Calculated properties

In<sub>4</sub>PbGe<sub>3</sub>Te<sub>4</sub> [No. 8] was studied in PET-OMAD-S (machine-learned potential) (remark: doubtful: it includes the strain energy of another functional's geometry), where its mixing energy relative to InGeTe and InPbTe in the R-3m structure equals -0.389 meV/atom. potassium cyanide [No. 62] was studied in DFT-LDA, where its mean electronic dielectric constant ε<sub>∞</sub> equals 1.584 and its mean long-wavelength refractive index equals 1.259. In experiments on KCN (cubic, Fm-3m), the refractive index is 1.41 (at 589 nm). Within B1WC, Te<sub>2</sub>AsPSe [No. 12] is found to have a calculated bandgap energy of 0.79 eV. Within DFT (PBEsol), Ti<sub>3</sub>MoSi<sub>2</sub> [No. 42] is found to have an average volume per atom of 14.8 Å^3/atom. CaYRh2 [P4/mmm] was studied in PET-OMat-S (machine-learned potential) (remark: without LO-TO splitting), where its highest optical phonon frequency at Γ equals 231 cm^-1. Ta2Ni2Sn [Cmmm] was studied in r2SCAN meta-GGA, where its average volume per atom equals 15.4 Å^3/atom. Al<sub>3</sub>GaTe<sub>2</sub>SeS [No. 8] was studied in rVV10, where its enthalpy of formation equals -0.57 eV/atom. VCoSi [No. 216] was studied in DFT-LDA (remark: without LO-TO splitting), where its highest optical phonon frequency at Γ equals 380 cm^-1. La<sub>2</sub>InGaO<sub>6</sub> [No. 148] was studied in WC, where its m<sub>h</sub>* (harmonic average over directions) equals 1.462 m₀. AsOF [Pna21] (+2% uniaxial strain along [001]) was studied in PBEsol+D3(BJ), where its calculated lowest direct band-gap energy E<sub>dir</sub> equals 4.236 eV. Mg2HgZnTeSe3 [Pmm2] was studied in HSE06 hybrid DFT, where its calculated bandgap energy equals 1.81 eV. Within HSE06 hybrid DFT, Pd3Cu2AuIn6 [R-3] is found to have a calculated bandgap energy of 0.00 eV.